Computed values

1. substitutional Mg on the Zr site in amorphous Ru50Zr50, mean over sites: RPBE on r2SCAN geometries (remark: the same calculation in r2SCAN missed its lab check; a learned potential made the glass; only 1 site gave a value; sites were chosen for an easy hop of the host's atom) ΔQ relative to Zr self-diffusion (ΔEm − Eb, vacancy mechanism, Eb > 0 for attraction) -0.13 eV